formula  symmetry  functional  computed minimum direct band gap [eV]
Br6Na2NpTl  R3, rhombohedral  hybrid DFT (HSE06)  3.80